First-principles data

compound; space group; system; theory; result
PtOTe; P3m1; -; DFT (r2SCAN); computed band gap 0.00 eV
InTe; -; sheet; PBE+D4; lowest zone-center optical phonon frequency (negative if imaginary) 27.17 cm^-1
Sn2AsI; Pmc21; -1.6% uniaxial strain along [001]; rev-vdW-DF2; mean atomic volume 31.4 Å^3/atom
Bi2Sb2Se3Te3; C2/m; -; MACE-MPA-0 (machine-learned potential); mean atomic volume 32.8 Å^3/atom